Crystal & Case & Method & Remark & Average interatomic distance in the bonds that stretch [angstrom] & Interatomic force constant along the bond axis, from the Cartesian Hessian [eV/Å²] \\
\hline
α-cristobalite SiO2(101) with 4.9 single silanols per nm² & band of the O-H stretch of OH bonded to Hf (the highest in wavenumber of 3 such; one mode per cell) at the reacting site after the step O-Hf(NEtMe)(OH)2* + H2O → O-Hf(OH)3* + HNEtMe (earlier: Hf(NEtMe)4 binds at O-H and loses NEtMe as HNEtMe, then H2O replaces the grafted group's NEtMe with OH, releasing HNEtMe (twice)), 1.6 nm² cell & r2SCAN+rVV10 & the product may have lower forms & 0.954 & 53.3 \\